{"formula": "SnPb₂ZnSeTe₃", "sg": "Pm, no. 6", "xc": "B1WC", "remark": "doubtful: it includes the strain energy of another functional's geometry", "ΔE_mix vs. Amm2 Pb₃ZnSeTe₃ and Amm2 Sn₃ZnSeTe₃ [meV/atom]": 1.181}